Computed values

Neutral H at an interstitial site (H_i) in Pb2AlNbO6 (No. 6) (supercell size: 30 atoms) was studied in LAK, where its calculated width of the largest electronic gap close to EF equals 1.726 eV and its calculated E_LUMO − E_HOMO equals 0.000 eV.

Within HSE06@PBE, the neutral O vacancy (V_O) (site 2 of 6) in InGa3O6 (No. 8) (supercell size: 30 atoms) is found to have a calculated width of the largest electronic gap close to EF of 3.163 eV and a calculated E_LUMO − E_HOMO of 3.163 eV. Experimentally, (In0.25Ga0.75)2O3 (alloy) has a band gap of 4.55 eV (film).

GaAl5N6 (No. 8) was studied in HSE06@PBE, where its calculated width of the largest electronic gap close to EF equals 5.270 eV and its calculated E_LUMO − E_HOMO equals 5.270 eV.

A neutral Te interstitial in GaTeCl (Pnnm) (24-atom cell) was studied in LDA, where its calculated width of the largest electronic gap close to EF equals 1.271 eV and its calculated E_LUMO − E_HOMO equals 1.271 eV.

A neutral N vacancy (next to 3 Ge) in Si3Ge3N8 (R3) (28-atom cell) was studied in r2SCAN, where its calculated width of the largest electronic gap close to EF equals 1.703 eV and its calculated E_LUMO − E_HOMO equals 0.000 eV.

Within r2SCAN+D3(BJ), a neutral I vacancy in BiSeI (Pnma) (24-atom cell) is found to have a calculated width of the largest electronic gap close to EF of 1.272 eV and a calculated E_LUMO − E_HOMO of 0.000 eV. Measurements on undoped BiSeI (SbSI type, Pnma) find a band gap of 1.32 eV.

Zr2GeSiO8 (No. 82) was studied in LDA, where its calculated width of the largest electronic gap close to EF equals 4.173 eV and its calculated E_LUMO − E_HOMO equals 4.173 eV.

Within PBE, MgCdZn4O6 (No. 25) is found to have a calculated width of the largest electronic gap close to EF of 0.663 eV and a calculated E_LUMO − E_HOMO of 0.663 eV.